DFT results

compound, symmetry, method, result
Heusler LiNi2Ge, -, r²SCAN, mean atomic volume 11 Å³ per atom
Er3InSe2, Immm, r²SCAN, G 43 GPa; elastic modulus 108 GPa